{"compound": "chalcopyrite CdSnAs2", "system": "-0.8% (110) biaxial strain", "method": "DFT (PBEsol)", "remark": "without LO-TO splitting", "ω_max(Γ) [cm^-1]": 226}